We ran r²SCAN+U on Ca3CoIrO6 (C2/c) and found that its hole effective mass at 6° from the normal to the bc plane is 6.9 m_e, its mh* (∥ b) is 8.2 m_e and its effective hole mass along a direction tilted 6° from the c axis is 12 m_e.
When RbBiS2 (R-3m) is calculated with r²SCAN+rVV10, the hole eff. mass (ab plane) is 1.1 m_e and the c-axis hole mass mh,c is 5.4 m_e.
We ran r²SCAN+rVV10 on RaPoI (Immm) and found that its hole effective mass along the a axis is 0.63 m_e and its mh* (∥ b) is 1.1 m_e.
When KMg6(P3O10)(P2O7)2 (P21/m) is calculated with r2SCAN, the hole effective mass at 7° from the normal to the bc plane is 4.7 m_e, the effective hole mass along a direction tilted 7° from the c axis is 8.6 m_e and the mh* (∥ b) is 28 m_e.
When RbF2 (I4/mmm) is calculated with r2SCAN, the hole eff. mass (ab plane) is 20 m_e and the c-axis hole mass mh,c is 7.0 m_e.
We ran r²SCAN+rVV10 on C14H20CoN18S2 (P-1) and found that its mh* along [1−11] is 5.1 m_e.
When Er3NiGaS7 (P63) is calculated with r2SCAN, the hole eff. mass (ab plane) is 1.8 m_e and the c-axis hole mass mh,c is 4.0 m_e.
When Cs2MgSiS4 (Fddd) is calculated with r²SCAN+rVV10, the hole effective mass along the a axis is 1.6 m_e, the mh* (∥ b) is 1.7 m_e and the c-axis hole mass mh,c is 14 m_e.
We ran r²SCAN+rVV10 on KBr4 (P-1) and found that its hole mass along an axis tilted 9° from [01−1] is 0.86 m_e, its hole mass along an axis tilted 8° from [1−1−1] is 2.9 m_e and its hole effective mass at 27° from the normal to the bc plane is 5.2 m_e.
When C14H18Cl2N2O2 (P-1) is calculated with r²SCAN+rVV10, the hole effective mass along the a axis is 2.4 m_e and the mh* (3° from b) is 14 m_e.
When Fr2LiMn3F12 (R-3) is calculated with r²SCAN+U, the hole eff. mass (ab plane) is 2.3 m_e and the c-axis hole mass mh,c is 8.9 m_e.
We ran r²SCAN+rVV10 on FrMgSb (P4/nmm) and found that its hole eff. mass (ab plane) is 0.46 m_e and its c-axis hole mass mh,c is 4.3 m_e.
We ran r²SCAN+U on Li2Fe(AsO4)(CO3) (P21/m) and found that its hole effective mass along the a axis is 11 m_e.
We ran r2SCAN on Na4In3AsS8 (R-3m) and found that its hole eff. mass (ab plane) is 0.92 m_e and its c-axis hole mass mh,c is 5.8 m_e.
We ran r²SCAN+U+rVV10 on Fr4FeSbCl12 (P4/mmm) and found that its hole eff. mass (ab plane) is 2.4 m_e.
When VOF2 (P1) is calculated with r²SCAN+U, the mh* (∥ b) is 2.3 m_e.
When Cs4Y2O4(O2) (C2/m) is calculated with r2SCAN, the hole mass along an axis tilted 5° from [10−1] is 0.84 m_e, the mh* along [101] is 4.5 m_e and the mh* (∥ b) is 36 m_e.
We ran r2SCAN on Tl2Ti4O9 (C2/m) and found that its mh* (∥ b) is 1.6 m_e, its hole effective mass at 20° from the normal to the bc plane is 15 m_e and its effective hole mass along a direction tilted 20° from the c axis is 36 m_e.
We ran r2SCAN on Pb2NpO5 (Immm) and found that its mh* (∥ b) is 42 m_e.
When Tl2MnScO6 (P1) is calculated with r2SCAN, the hole effective mass at 15° from the normal to the ac plane is 4.1 m_e, the hole mass along an axis tilted 12° from [101] is 14 m_e and the hole mass along an axis tilted 18° from [10−1] is 16 m_e.
We ran r²SCAN+rVV10 on C8H7BrO2Ru (P-1) and found that its effective hole mass along a direction tilted 8° from the c axis is 7.0 m_e and its mh* (18° from b) is 26 m_e.
We ran r²SCAN+rVV10 on SrGdCuTe2Se (Cmcm) and found that its hole effective mass along the a axis is 0.35 m_e, its mh* (∥ b) is 0.66 m_e and its c-axis hole mass mh,c is 1.6 m_e.
We ran r²SCAN+rVV10 on Ba2HgS3 (Pnma) and found that its c-axis hole mass mh,c is 1.2 m_e, its hole effective mass along the a axis is 1.9 m_e and its mh* (∥ b) is 3.4 m_e.
When NaRuF5 (C2/c) is calculated with r2SCAN, the c-axis hole mass mh,c is 3.6 m_e.
We ran r²SCAN+rVV10 on TlGeON (Pca21) and found that its c-axis hole mass mh,c is 1.0 m_e, its hole effective mass along the a axis is 3.9 m_e and its mh* (∥ b) is 10 m_e.
We ran r²SCAN+U on Zn2Ni3O8 (C2/m) and found that its mh* (∥ b) is 1.5 m_e, its effective mass of holes normal to the (100) plane is 3.3 m_e and its c-axis hole mass mh,c is 24 m_e.
We ran r²SCAN+rVV10 on BiIn2GaS6 (P21/m) and found that its mh* along [101] is 1.1 m_e, its mh* (∥ b) is 1.2 m_e and its hole mass along an axis tilted 6° from [10−1] is 6.9 m_e.
We ran r2SCAN on MgZn2MoN4 (I-42m) and found that its hole eff. mass (ab plane) is 1.1 m_e and its c-axis hole mass mh,c is 1.2 m_e.
We ran r2SCAN on Sr2GaO3Cl (P4/nmm) and found that its hole eff. mass (ab plane) is 1.1 m_e.
We ran r²SCAN+rVV10 on La5InSe8 (I-4) and found that its hole eff. mass (ab plane) is 0.62 m_e and its c-axis hole mass mh,c is 1.4 m_e.
When Ba2TeO5 (C2/c) is calculated with r2SCAN, the hole mass along an axis tilted 2° from [10−1] is 3.8 m_e, the hole effective mass at 22° from the normal to the ab plane is 5.2 m_e and the mh* (∥ b) is 8.6 m_e.
When PbGaF5 (I4/m) is calculated with r2SCAN, the c-axis hole mass mh,c is 1.5 m_e.